At the r2SCAN level, SnSi<sub>4</sub>Ge<sub>4</sub>C (Cm, monoclinic) (remark: doubtful: it includes the strain energy of another functional's geometry) shows a mixing energy relative to SnSi<sub>4</sub>Ge<sub>5</sub> and SnSi<sub>4</sub>C<sub>5</sub> in the Cm structure of 179.2 meV per atom.